Computed values

We ran HSE06 ΔSCF on r2SCAN+rVV10 geometries on a surface Zn atom (bonded to 3 O, and to O of the adsorbate; 1.2 Å below the adsorbate-free surface's top heavy atom) beside the adsorbed product of the step O-InMe(dmp)* + H2O → O-In(OH)(dmp)* + CH4 (earlier: InMe2(dmp) binds at O-H and loses Me as CH4; dmp = 3-dimethylaminopropyl) on ZnO(0001) (wurtzite, hydroxylated, 5.6 bridging OH/nm²) (coverage 0.92 per nm²) (remark: its lab check passed, but had no case like this; the slab has an unscreened polarization field; the slab's own field lowers the top's lines by roughly 0.2 eV against the substrate's; the product may have lower forms) and found that its core-level Zn 2p3/2 binding-energy shift (relative to the substrate's own line) is 0.09 eV.

We ran r2SCAN ΔSCF on r2SCAN+rVV10 geometries on a surface Zn atom (bonded to 3 S, and to Cl of the adsorbate; 2.1 Å below the adsorbate-free surface's top heavy atom) beside reacted HfCl4 (turned into Cl4H2HfS (with H2S from the slab, on S and Zn)) on zinc-blende ZnS(110) at 1 ML H$_{2}$S (one per top Zn), a third of it split into SH and H (coverage 0.82 per nm²) (remark: its lab check passed, but had no case like this; the surface is metastable, as it has a lower form; other products may be lower) and found that its core-level Zn 2p3/2 binding-energy shift (relative to the substrate's own line) is 0.05 eV, its initial-state part of the Zn 2p3/2 shift (relative to the substrate's own line) is -0.15 eV and its final-state (screening) part of the Zn 2p3/2 shift (relative to the substrate's own line) is 0.20 eV.

When a Zn atom (in C2H5Zn; bonded to C, and to 5 Cu of the surface) of the adsorbed product of the step ZnEt2 → ZnEt* + Et* on bare Cu(110) surface (coverage 0.93 per nm²) is calculated with r2SCAN ΔSCF on r2SCAN+rVV10 geometries (remark: not checked against measurements; the product may have lower forms), the core-level Zn 2p3/2 binding-energy shift (relative to Zn bonded to 2 C in gaseous ZnEt2, after adding the adsorbate-free surface's work function) is -2.90 eV, the initial-state part of the Zn 2p3/2 shift (relative to Zn bonded to 2 C in gaseous ZnEt2, after adding the adsorbate-free surface's work function) is 0.49 eV and the final-state (screening) part of the Zn 2p3/2 shift (relative to Zn bonded to 2 C in gaseous ZnEt2, after adding the adsorbate-free surface's work function) is -3.39 eV.

We ran PBEsol ΔSCF on r2SCAN+rVV10 geometries on a surface Zn atom (bonded to 4 O; 2.6 Å below the adsorbate-free surface's top heavy atom) beside the adsorbed product of the step O-GaEt2* + H2O → O-GaEt(OH)* + C2H6 (earlier: GaEt3 binds at O-H and loses Et as C2H6) on amorphous InGaZnO$_{4}$ with 6.9 OH groups/nm² (coverage 0.86 per nm²) (remark: its lab check passed, but had no case like this; one small patch, and a learned potential made the glass; the surface is metastable, as it has a lower form; the product may have lower forms) and found that its core-level Zn 2p3/2 binding-energy shift (relative to the substrate's own line) is 0.34 eV.